First-principles data

Calculations on Y3IrPd2Al3 (P-62m) with PET-OMAD-S (machine-learned potential) yield a formation energy of -0.90 eV atom⁻¹.
With r2SCAN, we obtain for the (100) surface of Pt2Cu5Ge (Pbam) (10.5 Å film) a mean nearest-neighbour distance of 2.485 Å, a vertical distance between the film's topmost and bottommost nuclei of 9.841 Å and a shortest interatomic contact of 2.413 Å.
With HISS, we obtain for Li at the In position (site 1 of 2) in indium antimonide-IV (Cmcm) (1 in 12) a D(E) averaged from about 0.4 eV below to about 0.4 eV above EF of 0.264 states/eV per atom.
With PBEsol, we obtain for P substituting for Te in BeTe (F-43m) (1 in 27) a substitutional energy of 0.93 eV.
With DSH, we obtain for Al at the Zr position in zirconium trisulfide (ZrS₃) (P2₁/m) (1 in 8) a calculated E_gap (HOMO-LUMO) of 0.961 eV, a net magnetic moment of the simulation cell (spin only) of 1 Bohr magnetons and a maximum spin magnetic moment on a single atom of 0.161 Bohr magnetons.
Calculations on Ta₃Si (P1) with WC yield a D(E) averaged from about 0.4 eV below to about 0.4 eV above EF of 0.669 states/eV per atom.
With HSE06, we obtain for a neutral O interstitial in cristobalite-type PNO (I2₁2₁2₁) (48-atom cell) a maximum host-atom displacement of 0.363 Å.
Calculations on Ca₂MgO₃(112̄0) (P3̄m1) (8.1 Å film) with HSE06 yield a calculated band gap of 3.37 eV.
With N12, we obtain for Sc at the Hf position (4-fold site) in HfZrS₃Te (P2/m) (1 in 4) (remark: doubtful: it includes the strain energy of another functional's geometry) a substitutional energy of -0.03 eV.
Calculations on the (001) surface of Au6CuIn2 (P42/mnm) (8.0 Å film) with HSE06 (remark: doubtful: it includes the strain energy of another functional's geometry) yield a specific surface energy of 0.99 J m⁻².
Calculations on P at the S position (3-fold site) in V₃Ag₂SbS₆ (P31m) (1 in 18) with r2SCAN-L yield a D(E) averaged from about 0.4 eV below to about 0.4 eV above EF of 0.610 states/eV per atom.
Calculations on a neutral In interstitial in Sc₆In₂O (Fm3̄m) (36-atom cell) with BEEF-vdW yield a D(E) averaged from about 0.4 eV below to about 0.4 eV above EF of 1.047 states/eV per atom.
With LAK, we obtain for AgInSeTe (Cc) a direction-averaged hole mass mh (harmonic mean) of 0.221 mₑ.
Calculations on Ti₃VC₂P₂(112̄0) (P3m1) (6.2 Å film) with WC (remark: doubtful: it includes the strain energy of another functional's geometry) yield a specific surface energy of 2.69 J m⁻².
Calculations on HgZnTe₂(110) (I4̄2d) (11.1 Å film) with MS-B86bl yield a calculated smallest valence-to-conduction band gap at the same k-point of 1.039 eV.
Calculations on Hf₂GaBi₃ (P4̄m2) with HSE06 yield a D(E) averaged from about 0.4 eV below to about 0.4 eV above EF of 0.354 states/eV per atom.